Simulation summary

Formula & Symmetry & System & Theory & Electronic density of states near the Fermi level (within about 0.2 eV) [states/eV per atom] \\
\hline
PtCdBa & P4/nmm, no. 129 & +2.4% (001) biaxial strain & r2SCAN+rVV10 & 0.248 \\
VCo2Si3 & R3m & +1% uniaxial strain along [0001] & r2SCAN & 0.382 \\